Calculated properties

Pt(MeCp)Me3 adsorbed on fluorinated anatase TiO2(101), with 5.2 terminal F and 5.2 bridging F per nm², molecular adsorption, coverage 0.86 nm⁻² | r2SCAN+rVV10 (remark: the gap nearly closes, so it's sensitive to the cell and method) | shortest adsorbate-surface H(ads)···F(surf) contact (non-bonded) 2.27 angstrom | largest Δd(Pt-C) on adsorption 0.045 angstrom | maximum change in C–C bond length upon adsorption 0.019 angstrom